r2SCAN gives orthorhombic TaFeAl in #74 a resistivity–mean free path product along the worst axis of 36.2 ×10⁻¹⁶ Ω m².
r2SCAN predicts that Ti5Ir4Cu in P4/mmm has a Vzz(Cu) of 1.51 ×10²¹ V/m², an asymmetry parameter of the electric field gradient at Cu of 0.00, a magnitude of CQ(Cu) of 8.02 MHz and a max. NQR freq. (Cu) of 4.01 MHz.
r2SCAN+U predicts that Bi2MnTiO6 in Pm has a Vzz(Mn) of -4.25 ×10²¹ V/m², an asymmetry parameter of the electric field gradient at Mn of 0.67, a magnitude of CQ(Mn) of 33.9 MHz, a max. NQR freq. (Mn) of 9.49 MHz, a Vzz(Ti) of -0.78 ×10²¹ V/m² and an asymmetry parameter of the electric field gradient at Ti of 0.89.
r2SCAN gives rhombohedral Ba4Pd3ThO12 in #166 an occupation n_5f per Th atom of 0.8, a band center ε_5f − E_VBM of occupied Th states of -1.89 eV, an occupation n_2p per O atom of 5.0 and a band center ε_2p − E_VBM of occupied O states of -2.33 eV.
r2SCAN+U gives tetragonal Ac2CoFeO6 in #123 a hole effective mass mh* in the (001) plane of 0.80 m₀ and a hole effective mass along c of 1.3 m₀.
r2SCAN+U gives monoclinic Ba2MnSi2O7 in #15 an occupation n_2p per O atom of 5.3 and a band center ε_2p − E_VBM of occupied O states of -3.24 eV.
r2SCAN gives orthorhombic Sc3IrPd2 in #65 a distance between the nearest scandium and iridium atoms of 2.79 Å and a distance between the nearest scandium and palladium atoms of 2.81 Å.
r2SCAN gives Zr4CoGa12 in Im-3m a distance between the nearest cobalt and gallium atoms of 2.35 Å, a NN Ga–Ga separation of 2.72 Å and a distance between the nearest zirconium and gallium atoms of 2.92 Å.